Simulation summary

| Compound | Case | Method | Remark | Segregation energy relative to the most stable bulk Ir site (negative = bound) [eV] |
|---|---|---|---|---|
| O interstitial at the asymmetric Σ27 (1 -4 1)/(-11 -4 5) grain boundary in fcc Ir (35.4° misorientation) | site ranked 1 of 123 from the most stable by a learned potential, 1.06 solute atoms per nm² | RPBE | not checked against measurements | -2.52 |